## Ru5FeV4 (space group P4/mmm)
r²SCAN results
local magnetic moment on Fe: 3.35 μB